Task: estimate the GGA-PBEsol result for Be₃Zn₂S₃Se₂ [R3m, #160].
Answer: V/N 17.3 Å³/atom

Task: estimate the HSE06 result for VTiGe4 [C2/m].
Answer: V/N 15.1 Å³/atom

Task: estimate the GGA-PBEsol result for Cd₄BeS₅ [I-4m2, #119].
Answer: V/N 22.3 Å³/atom

Q: What does optB88-vdW give for YIn₂Al [P4/mmm, #123]?
A: The V/N is 23.5 Å³/atom.